Mg2Ga (space group R32), (10-10) surface, 4.6 Å film / HSE12 (remark: doubtful) / electronic density of states near the Fermi level (within about 0.2 eV): 0.325 states/eV per atom
Hf3TiO8 (space group Immm) / DFT-PBEsol / theoretical bandgap: 2.64 eV